Formula & Space group & System & Theory & Remark & Density of states at the Fermi level [states/(eV atom)] \\
\hline
Cu & Fm-3m, No. 225 & self-supporting film (orientation (110), thickness 0.88 nm), 7-layer slab & DFT (r2SCAN) & - & 0.292 \\
Os & P6$_3$/mmc, No. 194 & self-supporting film (orientation (11-20), thickness 1.78 nm), 13-layer slab & DFT (r2SCAN) & the relaxation wasn't fully converged; magnetic here, unlike the bulk, perhaps spuriously; functionals differ widely on its moments & 0.748 \\